First-principles data

elemental silicon, Fe–Ga complex (Fe_{i}–Ga_{Si}), spin magnetic moments of 4 and 3 μB in charge states +1 and 0, respectively by DFT-HSE06 (remark: such values missed their lab check) -> reorganization energy in charge state +1, from the optimized geometry of charge state 0 0.08 eV, S_HR in charge state +1, from the geometry of charge state 0 4.0, 1D effective phonon energy ħΩ, charge +1, +1/0 CCD 19 meV, reorganization energy in charge state 0, from the optimized geometry of charge state +1 0.09 eV, S_HR in charge state 0, from the geometry of charge state +1 4.2, 1D effective phonon energy ħΩ, charge 0, +1/0 CCD 21 meV
aluminium nitride, Cr dopant on an Al site, spin magnetic moments of 2 and 3 μB in charge states +1 and 0, respectively by DD-r²SCAN (remark: such values missed their lab check) -> reorganization energy in charge state +1, from the optimized geometry of charge state 0 0.92 eV, S_HR in charge state +1, from the geometry of charge state 0 12, 1D effective phonon energy ħΩ, charge +1, +1/0 CCD 73 meV, reorganization energy in charge state 0, from the optimized geometry of charge state +1 0.97 eV, S_HR in charge state 0, from the geometry of charge state +1 13, 1D effective phonon energy ħΩ, charge 0, +1/0 CCD 70 meV
germanium, substitutional Tc atom, spin magnetic moments of 1 and 0 μB in charge states 0 and -1, respectively by HISS (remark: such values missed their lab check) -> reorganization energy in charge state 0, from the optimized geometry of charge state -1 0.06 eV, S_HR in charge state 0, from the geometry of charge state -1 2.7, 1D effective phonon energy ħΩ, charge 0, 0/-1 CCD 22 meV, reorganization energy in charge state -1, from the optimized geometry of charge state 0 0.06 eV, S_HR in charge state -1, from the geometry of charge state 0 2.7, 1D effective phonon energy ħΩ, charge -1, 0/-1 CCD 23 meV
monoclinic zirconium(IV) oxide, Tc dopant on a Zr site, overall spin moment 2 μB when the defect charge is -3, 1 μB when it is -4, metastable arrangement when it is -3 by DFT-r2SCAN (remark: one charge is never the lowest (negative U); from an extrapolated curve; such values missed their lab check) -> reorganization energy in charge state -4, from the optimized geometry of charge state -3 1.62 eV
indium gallium zinc oxide [P2/m], vacancy–Mg complex (V_{Zn}–Mg_{Zn}), ordered-cation model, N↑ − N↓ equivalent to 1 μB at q = -1 and 0 μB at q = -2 by DFT-r2SCAN (remark: one charge is never the lowest (negative U); from an extrapolated curve; such values missed their lab check) -> reorganization energy in charge state -1, from the optimized geometry of charge state -2 0.36 eV, S_HR in charge state -1, from the geometry of charge state -2 7.6
HfZrO4 [Pc], S on O's site, on the O site with 2 Hf + 1 Zr neighbours at a mean 2.11 Å, net spin 1 μB at charge +3 and 0 μB at charge +2, in a metastable form at charge +3 by DFT-r2SCAN (remark: one charge is never the lowest (negative U); one charge would lose its carrier to a band; from an extrapolated curve; such values missed their lab check) -> reorganization energy in charge state +3, from the optimized geometry of charge state +2 0.71 eV, S_HR in charge state +3, from the geometry of charge state +2 22
monoclinic hafnium(IV) oxide, N–Ti complex (N_{i}–Ti_{Hf}), spin magnetic moments of 1 and 0 μB in charge states 0 and -1, respectively by DFT-HSE06 (remark: one charge is never the lowest (negative U); such values missed their lab check) -> reorganization energy in charge state 0, from the optimized geometry of charge state -1 1.48 eV, S_HR in charge state 0, from the geometry of charge state -1 45, 1D effective phonon energy ħΩ, charge 0, 0/-1 CCD 29 meV, reorganization energy in charge state -1, from the optimized geometry of charge state 0 1.56 eV, S_HR in charge state -1, from the geometry of charge state 0 40, 1D effective phonon energy ħΩ, charge -1, 0/-1 CCD 35 meV
4H-carborundum, F–Mg complex (F_{i}–Mg_{Si}), at the h site of Si, total magnetic moment 0 μ_B for q = -1 and 1 μ_B for q = -2, metastable configuration for q = -1 by DFT-HSE06 (remark: a lower electronic state was found; one charge is never the lowest (negative U); from an extrapolated curve; such values missed their lab check) -> reorganization energy in charge state -2, from the optimized geometry of charge state -1 6.05 eV
Ge4SeS3 [P-1], Ta interstitial defect, alloy with an ordered atomic arrangement by r²SCAN+rVV10 with HSE06 band edges (remark: a lower state may be missing; a charge may not be stable; unreliable, as a larger cell changes the relaxation energy greatly) -> relaxation energy for electron capture in charge state +2 0.08 eV
β-trisilicon tetranitride [P63/m], C dopant on a Si site, spin magnetic moments of 0 and 1 μB in charge states -2 and -3, respectively by DFT-HSE06 (remark: one charge is never the lowest (negative U); such values missed their lab check) -> reorganization energy in charge state -2, from the optimized geometry of charge state -3 1.72 eV
antiferrodistortive strontium titanium trioxide, Mn dopant on a Ti site, spin magnetic moments of 4 and 5 μB in charge states -1 and -2, respectively by HISS (remark: depends on the cell's size; may include a distortion of the host itself; such values missed their lab check) -> reorganization energy in charge state -1, from the optimized geometry of charge state -2 1.46 eV, S_HR in charge state -1, from the geometry of charge state -2 40, 1D effective phonon energy ħΩ, charge -1, -1/-2 CCD 31 meV, reorganization energy in charge state -2, from the optimized geometry of charge state -1 1.52 eV, S_HR in charge state -2, from the geometry of charge state -1 42, 1D effective phonon energy ħΩ, charge -2, -1/-2 CCD 31 meV
alpha-quartz silicon(IV) oxide, P–C complex (P_{Si}–C_{O}), spin magnetic moments of 2 and 1 μB in charge states +1 and 0, respectively by DFT-HSE06 (remark: such values missed their lab check) -> reorganization energy in charge state +1, from the optimized geometry of charge state 0 1.33 eV, S_HR in charge state +1, from the geometry of charge state 0 23, 1D effective phonon energy ħΩ, charge +1, +1/0 CCD 49 meV, reorganization energy in charge state 0, from the optimized geometry of charge state +1 1.38 eV, S_HR in charge state 0, from the geometry of charge state +1 23, 1D effective phonon energy ħΩ, charge 0, +1/0 CCD 50 meV
α-aluminum(III) oxide, Pt interstitial defect, overall spin moment 1 μB when the defect charge is -1, 0 μB when it is -2, metastable arrangement when it is -1 by DFT-HSE06 (remark: one charge is never the lowest (negative U); such values missed their lab check) -> reorganization energy in charge state -1, from the optimized geometry of charge state -2 1.79 eV, reorganization energy in charge state -2, from the optimized geometry of charge state -1 2.47 eV
cubic diamond (carbon), vacancy–Sn complex (V_{C}–Sn_{C}), spin magnetic moments of 1 and 2 μB in charge states +1 and 0, respectively by DD-r²SCAN (remark: such values missed their lab check) -> reorganization energy in charge state +1, from the optimized geometry of charge state 0 0.05 eV, S_HR in charge state +1, from the geometry of charge state 0 0.41, 1D effective phonon energy ħΩ, charge +1, +1/0 CCD 117 meV, reorganization energy in charge state 0, from the optimized geometry of charge state +1 0.05 eV, S_HR in charge state 0, from the geometry of charge state +1 0.41, 1D effective phonon energy ħΩ, charge 0, +1/0 CCD 119 meV
gallium monoarsenide, Ta interstitial defect, spin magnetic moments of 3 and 2 μB in charge states +2 and +1, respectively by DD-r²SCAN (remark: such values missed their lab check) -> reorganization energy in charge state +2, from the optimized geometry of charge state +1 0.19 eV, S_HR in charge state +2, from the geometry of charge state +1 13, 1D effective phonon energy ħΩ, charge +2, +2/+1 CCD 14 meV, reorganization energy in charge state +1, from the optimized geometry of charge state +2 0.19 eV, S_HR in charge state +1, from the geometry of charge state +2 11, 1D effective phonon energy ħΩ, charge +1, +2/+1 CCD 16 meV
zircon-type hafnium(IV) silicate, N dopant on an O site, spin magnetic moments of 1 and 0 μB in charge states 0 and -1, respectively by DD-r²SCAN (remark: such values missed their lab check) -> reorganization energy in charge state 0, from the optimized geometry of charge state -1 1.33 eV, S_HR in charge state 0, from the geometry of charge state -1 34, 1D effective phonon energy ħΩ, charge 0, 0/-1 CCD 33 meV, reorganization energy in charge state -1, from the optimized geometry of charge state 0 1.32 eV, S_HR in charge state -1, from the geometry of charge state 0 32, 1D effective phonon energy ħΩ, charge -1, 0/-1 CCD 35 meV
cubic yttrium sesquioxide, Sb dopant on an Y site, Y site with 6 O ligands, mean bond length 2.28 Å, net spin moment 0 μB when the charge is -2 and 1 μB when it is -3 by DD-r²SCAN (remark: a lower electronic state was found; it has rearranged away from the named sites; one charge is never the lowest (negative U); such values missed their lab check) -> reorganization energy in charge state -2, from the optimized geometry of charge state -3 2.04 eV
zinc-blende InP [F-43m], Re on In's site, net spin 2 μB at charge +2 and 1 μB at charge +1 by DD-r²SCAN (remark: such values missed their lab check) -> reorganization energy in charge state +2, from the optimized geometry of charge state +1 0.10 eV, S_HR in charge state +2, from the geometry of charge state +1 5.1, 1D effective phonon energy ħΩ, charge +2, +2/+1 CCD 17 meV, reorganization energy in charge state +1, from the optimized geometry of charge state +2 0.11 eV, S_HR in charge state +1, from the geometry of charge state +2 5.1, 1D effective phonon energy ħΩ, charge +1, +2/+1 CCD 18 meV
zinc-blende SiGe [F-43m], Au dopant on a Si site, alloy with ordered site occupancy, spin-only moment 0 μ_B at charge state -1, 1 μ_B at charge state -2 by DFT-HSE06 (remark: the spin is unsure; the same atoms are lower as another defect; such values missed their lab check) -> reorganization energy in charge state -1, from the optimized geometry of charge state -2 0.10 eV, S_HR in charge state -1, from the geometry of charge state -2 7.0, 1D effective phonon energy ħΩ, charge -1, -1/-2 CCD 15 meV, reorganization energy in charge state -2, from the optimized geometry of charge state -1 0.10 eV, S_HR in charge state -2, from the geometry of charge state -1 7.0, 1D effective phonon energy ħΩ, charge -2, -1/-2 CCD 14 meV
wurtzite beryllium monoxide, Li dopant on a Be site, spin magnetic moments of 2 and 1 μB in charge states +1 and 0, respectively by DFT-HSE06 (remark: from an extrapolated curve; such values missed their lab check) -> reorganization energy in charge state +1, from the optimized geometry of charge state 0 0.89 eV, S_HR in charge state +1, from the geometry of charge state 0 9.8
alpha-quartz germanium(IV) oxide, missing O atom, spin magnetic moments of 0 and 1 μB in charge states +2 and +1, respectively by DFT-HSE06 (remark: one charge is never the lowest (negative U); such values missed their lab check) -> reorganization energy in charge state +2, from the optimized geometry of charge state +1 2.22 eV
gallium mononitride, Fe–B complex (Fe_{Ga}–B_{Ga}), spin magnetic moments of 4 and 5 μB in charge states +1 and 0, respectively by DFT-r2SCAN (remark: may be a broken-symmetry spin state; from an extrapolated curve; such values missed their lab check) -> reorganization energy in charge state +1, from the optimized geometry of charge state 0 0.55 eV, S_HR in charge state +1, from the geometry of charge state 0 15
cubic scandium sesquioxide, H interstitial defect, spin magnetic moments of 1 and 0 μB in charge states 0 and -1, respectively by DFT-HSE06 (remark: one charge is never the lowest (negative U); such values missed their lab check) -> reorganization energy in charge state 0, from the optimized geometry of charge state -1 1.45 eV, S_HR in charge state 0, from the geometry of charge state -1 31, 1D effective phonon energy ħΩ, charge 0, 0/-1 CCD 42 meV, reorganization energy in charge state -1, from the optimized geometry of charge state 0 1.62 eV, S_HR in charge state -1, from the geometry of charge state 0 33, 1D effective phonon energy ħΩ, charge -1, 0/-1 CCD 45 meV